We ran DFT (PBEsol) on CuNiO₂ (space group I4₁22) and found that its ΔH_f is -0.75 eV per atom.
We ran r2SCAN meta-GGA on neutral antisite Se on the Ga sublattice in YGaSe₂ (space group R3̄m) (supercell size: 28 atoms) and found that its M_tot per cell is 3.001 μB.
We ran DFT (PBEsol) on Sr₅Ca (space group P6̄2m) and found that its elastic tensor component C33 is 29.88 GPa, its elastic tensor component C44 is 6.98 GPa, its Poisson's ratio (Hill) is 0.256, its speed of sound (longitudinal, polycrystalline) is 2.937 km s⁻¹, its isotropic aggregate V_S is 1.682 km s⁻¹ and its elastic Debye temperature θ_D is 150.8 K.
We ran r2SCAN meta-GGA on the FePt₂ (001) surface (space group I4/mmm) (11.3 Å thin film) and found that its E_vac − E_F is 5.09 eV.
We ran r2SCAN meta-GGA on MgAuZn₂ (space group I4/mmm) and found that its N(E) within ~0.4 eV of E_F is 0.222 states/eV per atom.
When neutral interstitial Te in MgCd₄Zn₂Te₇ (space group Imm2) (supercell size: 28 atoms) is calculated with r2SCAN meta-GGA, the calculated maximum gap around the Fermi energy is 0.852 eV and the calculated HOMO-LUMO energy gap ΔE_HL is 0.852 eV.
We ran HISS on PtNi₆Cu (space group P4/mmm) and found that its calculated E_g is 0.00 eV.
We ran CHGNet 0.3.0 (machine-learned potential) on the copper sesquioxide (110) surface (space group Fdd2) (11.2 Å thin film) and found that its surface energy is 0.79 J m⁻².